With B2GP-PLYP-D3(BJ)//ωB97X-D3(BJ), we obtain for dissociative electron attachment to gas-phase PH3 yielding PH2⁻ + H (remark: not checked against measurements) a thermochemical threshold at 0 K of 2.28 eV.